Simulation summary

crystal, symmetry, system, theory, result
ZnSiCS, R3m, -, DFT-PBEsol, calculated direct band gap 1.932 eV
GeSi5N8, "Pm, monoclinic", "C dopant on a N site (CN) (site 1 of 8), 1 of 16 replaced", PBEsol+D3(BJ), net spin magnetic moment per cell 1 Bohr magnetons; highest spin moment of any atom 0.672 Bohr magnetons